Simulation summary

CaPtGe3 (space group I4mm)
functional: r²SCAN
formation energy: -0.59 eV per atom